crystal & theory & E$_{rel}$ (start = 0) [eV] \\
\hline
Si: the Si(001) surface with 1 Br, 1 P and 1 Si added, structure 0e2a53 & PBEsol & -1.42 \\